Computed values

Within r2SCAN, K2Al2Si3O10 [Fdd2] is found to have a position of the strongest infrared absorption line in the range 770 to 1250 cm⁻¹ of 957 1/cm, an IR intensity ratio I_max(770–1250 cm⁻¹)/I_total(full spectrum) of 14 %, a band strength A of the most intense infrared absorption within 770–1250 cm⁻¹ of 1426 km/mol per formula unit and a volume-normalized sum of IR mode intensities from 770 to 1250 cm⁻¹ of 25.28 km/mol per Å³.
orthorhombic Ba3Al2Ge2 [Immm] was studied in r2SCAN, where its r2SCAN square-wire resistivity ρ (w = 8 nm, T = 300 K) equals 62.7 uOhm cm.
Within r2SCAN+D4, Cd3Te3O8Cl2 [P21212] (remark: without LO-TO splitting) is found to have an ω_max(Γ) of 729 1/cm.
tetragonal LaIrP [I4_1md] (compare: structure) was studied in RPBE, where its volume calculated with the RPBE functional equals 21.15 Å3/atom and its formation energy computed using the RPBE functional equals -1.166 eV per atom.